Simulation summary

HSE12s run on NbW₃Mo₆ [P2₁/m], (010) surface, film thickness 6.7 Å (remark: doubtful: it includes the strain energy of another functional's geometry) finished: surface formation energy = 3.6 J/m2
rVV10 run on AgHS [Aem2], 2D sheet, 4-layer slab finished: cleaving energy = 0.5 J/m2
LDA run on La₂Zn₂AsSbO₂ [P4mm] (remark: doubtful: it includes the strain energy of another functional's geometry) finished: enthalpy of formation = -1.9 eV atom⁻¹
r2SCAN run on Mg₂In₇ [P3̄1m], (0001) surface, film thickness 14.4 Å (remark: doubtful) finished: DOS near E_F (about ±0.2 eV) = 0.390 states/eV per atom
DD-PBE0 run on BaTa₆O₁₆ [Amm2], Ru-for-Ta substitution (Ru(Ta)) (site 4 of 4), with 16.7% ruthenium (remark: doubtful: the moment doesn't fit the electron count, so bands are partly filled on this k-mesh) finished: total spin moment m_s of the cell = 1.665 μ_B, highest spin moment of any atom = 1.099 μ_B
MACE-MPA-0 (machine-learned potential) run on Co₂Pt₃ [I4/mmm], (110) surface, film thickness 3.8 Å finished: surface formation energy = 2.1 J/m2
HISS run on MgZn2N2 [P-3m1], (11-20) surface, 9.9 Å film finished: calculated electronic band gap = 2.1 eV
MS-PBEl run on FePd₂Ni₆ [C2/m] finished: DOS near E_F (about ±0.2 eV) = 0.749 states/eV per atom, spin polarization near the Fermi level = -63.49 %, highest spin moment of any atom = 3.162 μ_B
HSE06 run on AgGaGeSe4 [I-4], In substituting for Ga, 1 in 5 finished: lattice parameter along the a axis = 5.862 angstrom, c lattice constant = 10.60 angstrom, ⟨d_NN⟩ (dopant site, 4-fold coordination) = 2.600 angstrom, volumetric strain based on volume per atom = 0.914 %
r2SCAN run on Ru₄RhAl₅ [P4/mmm] finished: lattice parameter along the a axis = 2.981 angstrom, c lattice constant = 14.91 angstrom, mass per unit volume = 8.049 g/cm3, average nearest-neighbor distance ⟨d_NN⟩ = 2.575 angstrom, shortest interatomic contact = 2.561 angstrom
r2SCAN run on In3BNP3 [Cm] finished: avg. NN distance (In) = 2.248 angstrom
r2SCAN run on Sc₃SeS₂ [Immm], (001) surface, film thickness 16.7 Å finished: average nearest-neighbor distance ⟨d_NN⟩ = 2.600 angstrom, height difference between the highest and lowest nuclei in the film = 15.08 angstrom, shortest interatomic contact = 2.565 angstrom
PBEsol run on NbIr [P2₁/m], (001) surface, film thickness 14.6 Å finished: surface formation energy = 2.5 J/m2
r2SCAN+rVV10 run on CGe3 [Pmmn] (remark: doubtful: it includes the strain energy of another functional's geometry) finished: enthalpy of formation = 0.4 eV atom⁻¹
HSE06 run on ordered Sc₀.₆₂₅Al₀.₃₇₅N [R3̄m], C-for-N substitution (C(N)) (site 3 of 4), with 4.17% carbon (remark: doubtful) finished: total spin moment m_s of the cell = 0.333 μ_B, highest spin moment of any atom = 0.122 μ_B
PBEsol run on Cs₂SnCl₄I₂ [I4/mmm] finished: compression modulus = 11 GPa
PBEsol run on NiAl₇ [Fm3̄m], neutral vacancy on the Ni sublattice (V(Ni)), 64-site supercell (remark: doubtful) finished: DOS near E_F (about ±0.4 eV) = 0.453 states/eV per atom
AM05 run on Ti₂MoSb [P4/mmm], Ag-for-Ti substitution (Ag(Ti)), 1 of 16 replaced finished: DOS near E_F (about ±0.4 eV) = 0.728 states/eV per atom
r2SCAN run on Ge₄N₄SO [Cm] finished: cell volume per atom = 15 Å³ per atom
PBEsol run on Ti4CN3 [P2/c] (remark: without LO-TO splitting) finished: highest optical phonon frequency at Γ = 688 cm-1
LDA run on Ga₇P₂As₅ [I4̄m2], neutral vacancy on the P sublattice (V(P)), vs. pure elements, 28 atoms/cell (remark: doubtful: it includes the strain energy of another functional's geometry) finished: formation energy E_f = 3.1 eV
PBEsol run on TiTaMo₃ [Fmm2] finished: DOS near E_F (about ±0.2 eV) = 0.904 states/eV per atom
BEEF-vdW run on Sr₂Pt₂GaAl [C2/c], neutral Al self-interstitial (Alᵢ), 24-site supercell finished: DOS near E_F (about ±0.4 eV) = 0.549 states/eV per atom
r2SCAN run on Ba₂ScAuO₆ [Fm3̄m] finished: lattice parameter along the a axis = 8.188 angstrom